DFT results

SnSi5Ge6 (space group Pm), neutral O interstitial, 24-atom cell, from the pure elements | PBE (remark: doubtful) | E_form -2.2 eV
monoclinic KLiTa₂O₆ (space group No. 5), neutral Ta-site vacancy (site 2 of 2), 30-atom cell, from the pure elements | SevenNet-0 (machine-learned potential) | E_form 14.6 eV
NiAl2 (space group I4/mmm), neutral C interstitial, 27-atom cell, Ni-rich | LAK (remark: doubtful: it includes the strain energy of another functional's geometry) | E_form 3.6 eV
CsMnI3 (space group P63/mmc), neutral Mn vacancy, 30-atom cell, from the pure elements | r²SCAN (remark: doubtful: it includes the strain energy of another functional's geometry) | E_form 3.3 eV
Heusler LiPd₂Ge, neutral Pd-site vacancy, 32-atom cell, from the pure elements | rSCAN (remark: doubtful: it includes the strain energy of another functional's geometry) | E_form 0.7 eV
cubic Ru₂FeSn (space group No. 225), neutral Ru-site vacancy, 32-atom cell, from the pure elements | MACE-MPA-0 (machine-learned potential) | E_form 0.6 eV
Si2CGe (space group R3m), neutral Ge interstitial, 28-atom cell, from the pure elements | PBEsol (remark: doubtful) | E_form 0.2 eV
orthorhombic palladium diselenide, neutral antisite Pd on the Se sublattice, 24-atom cell, Se-rich | MACE-MPA-0 (machine-learned potential) (remark: doubtful: it includes the strain energy of another functional's geometry) | E_form 1.6 eV
A-type lanthanum oxide, neutral Li interstitial, under +1% of biaxial strain in the (0001) plane, 30-atom cell, O-rich | PBE | E_form 1.6 eV
rhombohedral InGa₂AlO₆ (space group No. 146), neutral O-site vacancy (site 2 of 2), 40-atom cell, from the pure elements | MACE-MPA-0 (machine-learned potential) | E_form 5.2 eV
monoclinic HfZrS₂Se₂ (space group No. 6), neutral antisite S on the Se sublattice (next to 2 Hf and 1 Zr), 24-atom cell, from the pure elements | PET-OMAD-S+D3(BJ) (machine-learned potential) | E_form -0.6 eV
triclinic SnGeSb₄Te₈ (space group No. 2), neutral Sb-site vacancy (site 1 of 2), 28-atom cell, from the pure elements | PBEsol | E_form 0.6 eV
trigonal Mg₃La₃TlGa₂ (space group No. 143), neutral antisite La on the Mg sublattice, 27-atom cell, from the pure elements | PET-OMat-S (machine-learned potential) | E_form 0.6 eV
rhombohedral TiSn₃S₇Te (space group No. 160), neutral Sn-site vacancy, 24-atom cell, from the pure elements | PBE (remark: doubtful: a reported test of magnetic order or of stability may not show what is said of it) | E_form 2.0 eV
orthorhombic IrCoCu₂Al₄ (space group No. 35), neutral antisite Ir on the Cu sublattice, 32-atom cell, from the pure elements | r²SCAN | E_form -0.5 eV
tetragonal CoNiAl₂ (space group No. 123), neutral H interstitial, 32-atom cell, from the pure elements | MACE-MPA-0 (machine-learned potential) | E_form 0.5 eV
rhombohedral Ge₃C (space group No. 160), neutral antisite C on the Ge sublattice (next to 3 C), 28-atom cell, Ge-rich | r²SCAN | E_form 2.6 eV
cubic YAg₄In (space group No. 216), neutral antisite In on the Ag sublattice, 24-atom cell, from the pure elements | MACE-MPA-0 (machine-learned potential) | E_form 0.3 eV
monoclinic Ti₂NbTa₂C₅ (space group No. 12), neutral C-site vacancy (next to 1 Nb, 2 Ta and 3 Ti), 30-atom cell, from the pure elements | PBE | E_form 0.4 eV
monoclinic Al₄P₃As (space group No. 6), neutral P-site vacancy (site 1 of 3), 32-atom cell, from the pure elements | revTPSS (remark: doubtful: it includes the strain energy of another functional's geometry) | E_form 4.5 eV
rhombohedral GaBSb₂ (space group No. 160), neutral antisite Sb on the Ga sublattice, 28-atom cell, from the pure elements | PBEsol | E_form 2.0 eV
WMoSe4 (space group P-6m2), neutral W-on-Mo antisite, 24-atom cell, from the pure elements | LDA (remark: doubtful: it includes the strain energy of another functional's geometry) | E_form 0.5 eV
monoclinic Si₄Ge₃Sn (space group No. 6), neutral Si self-interstitial, under +0.75% of biaxial strain in the (100) plane (on the ordered crystal's own axes), 32-atom cell, from the pure elements | r²SCAN (remark: doubtful: it includes the strain energy of another functional's geometry) | E_form 3.5 eV
orthorhombic ZrPtSi₂ (space group No. 26), neutral Zr-site vacancy, 32-atom cell, from the pure elements | PET-OMat-S (machine-learned potential) (remark: doubtful: it relaxed to a cell whose proportions differ from the given one's by over 8%) | E_form 2.3 eV